crystal	system	theory	remark	E(0/-1) − E_V, with E_V of Si0.25Ge0.75 [eV]	E(-1/-2) − E_V, with E_V of Si0.25Ge0.75 [eV]	E(-2/-3) − E_V, with E_V of Si0.25Ge0.75 [eV]
near-interface V_Si at SiO2/relaxed Si0.25Ge0.75(001)	z = 8.0 Å into Si0.25Ge0.75, with z = 0 at interface 1, site surrounded by 3 Ge and 1 Si nearest neighbours	TASK	one site in one model; includes a wider rearrangement of the stack; not converged with the cell's size; the same calculation in HSE06 missed its lab check	0.04	0.38	0.78